Within r2SCAN+rVV10, the (10-2) surface plane of HgTeSe2 in P21/c is found to have a surface energy of 0.30 J/m².

Within r²SCAN, the (011) surface plane of potassium copper tantalum selenide K2CuTaSe4 in Fddd is found to have a surface energy of 0.15 J/m².

Within r²SCAN, the (10-11) surface plane of CaCdPb intermetallic in P-62m is found to have a surface energy of 0.69 J/m².

The (100) surface plane of lead magnesium scandium oxide PbMg7Sc16O32 in P-43m was studied in r²SCAN, where its surface energy equals 1.13 J/m².

The (0001) surface plane of barium hafnium nitride BaHf3N4 in P63/mmc was studied in r²SCAN, where its surface energy equals 0.62 J/m².

The (100) surface plane of cadmium zinc sulfide CdZn2S3 in Cmc21 was studied in r2SCAN+rVV10, where its surface energy equals 0.60 J/m².

The (100) surface plane of Mg4Cu8Ge4SbTe15 in Cm was studied in r²SCAN, where its surface energy equals 0.34 J/m².

Within r²SCAN, the (001) surface plane of Th2HgPb5 intermetallic in Pbam is found to have a surface energy of 0.64 J/m².

Within r²SCAN, the (101) surface plane of ordered InSb0.5P0.5 in I-42d is found to have a surface energy of 0.68 J/m².

The (11-1) surface plane of indium ruthenium oxide InRuO4 in P2/c was studied in r²SCAN, where its surface energy equals 1.02 J/m².

The (0001) surface plane of 1T-VSe2 was studied in r²SCAN, where its surface energy equals 0.05 J/m².

The (110) surface of Ta3Cr3N in Fd-3m (no spin) was studied in GGA-PBEsol, where its surface energy equals 3.30 J/m².

The (10-2) surface plane of lithium zinc tin sulfide Li2ZnSnS4 in Pc was studied in r²SCAN, where its surface energy equals 0.52 J/m².

Within r²SCAN, the (211) surface plane of ordered Mg0.875Zn0.125Ga2SiAs4 in I-42m (remark: may be polar) is found to have a surface energy of 0.88 J/m².

Within r2SCAN+rVV10, the (10-14) surface of Li8As2Se in R-3m is found to have a surface energy of 0.67 J/m².

Within r2SCAN+rVV10, the (21-31) surface plane of Zr2NiAl3 intermetallic in R-3m is found to have a surface energy of 2.25 J/m².

The (11-22) surface of LaHSiO3 in P-62c was studied in r²SCAN, where its surface energy equals 1.06 J/m².

The (101) surface plane of Sc2SbS in Pnma was studied in r2SCAN+rVV10, where its surface energy equals 1.13 J/m².

Within r²SCAN, the (310) surface plane of lanthanum silver fluoride LaAg5F8 in I-4m2 (remark: perhaps lowered by a distortion) is found to have a surface energy of 0.44 J/m².

Within r²SCAN, the (010) surface plane of rubidium manganese oxide Rb2MnO4 in Pnma is found to have a surface energy of 0.29 J/m².

The (001) surface of BaMg2S3 in Immm was studied in r2SCAN+rVV10, where its surface energy equals 0.70 J/m².

Within r²SCAN, the (110) surface of MgF2 in Pbcn is found to have a surface energy of 0.81 J/m².

The (10-12) surface plane of Sr5Bi3 intermetallic in P63/mcm was studied in GGA-PBEsol, where its surface energy equals 0.49 J/m².

Within r²SCAN, the (103) surface plane of Sc3SiS2 in Immm is found to have a surface energy of 0.74 J/m².